{"compound": "fluorinated monoclinic HfO₂(1̄11) at a coverage of 18.3 F nm⁻²", "system": "one impact of a neutral 75 eV Ar atom, incidence along the surface normal, impact parameter 1.14 Å with respect to F at height 1.0 Å and 1.30 Å with respect to Hf at depth 0.5 Å, surface temperature 0 K, depth counted downward from the top host atom", "method": "r²SCAN molecular dynamics", "remark": "one trajectory, not a mean", "gain in potential energy (at 0.7 fs) [eV]": -0.02, "gain in potential energy (at 4.1 fs) [eV]": 0.10, "gain in potential energy (at 7.5 fs) [eV]": 1.31, "gain in potential energy (at 11 fs) [eV]": 7.11, "gain in potential energy (at 14.7 fs) [eV]": 12.14, "gain in potential energy (at 18.8 fs) [eV]": 14.13}
{"compound": "bare Cu(111)", "system": "one impact of a neutral 50 eV Ar atom, incident at 75° from the normal, on a line that passes 1.68 Å from Cu at the top and 0.98 Å from Cu at the top, slab at 0 K, depths below the host's highest atom, negative above it", "method": "r²SCAN molecular dynamics", "remark": "one trajectory, not a mean", "gain in potential energy (at 0.8 fs) [eV]": -0.03, "gain in potential energy (at 5 fs) [eV]": -0.03, "gain in potential energy (at 9.2 fs) [eV]": -0.03, "gain in potential energy (at 13.4 fs) [eV]": -0.03, "gain in potential energy (at 17.6 fs) [eV]": -0.02, "gain in potential energy (at 21.8 fs) [eV]": 0.00}
{"compound": "Si(111), with one F on each top Si atom", "system": "recoil ejection of Si from the surface, kick along the outward normal to the Si atom, which has 4 Si-Si bonds to the surface and lies 2.36 Å below the highest atom, 1.15 nm² cell at 0 K, one trajectory after a recoil of 13.01 eV", "method": "r²SCAN molecular dynamics", "gain in potential energy (at 54.51 fs) [eV]": 8.49, "gain in potential energy (at 66.34 fs) [eV]": 9.45, "gain in potential energy (at 84.5 fs) [eV]": 10.85, "gain in potential energy (at 110.65 fs) [eV]": 11.26}